First-principles data

When BaMgAg₂V₂O₈ (space group P3̄) (+1.5% axial strain in the [11̄00] direction) is calculated with PET-OMAD-S (machine-learned potential), the volume is 13.4 Å3/atom.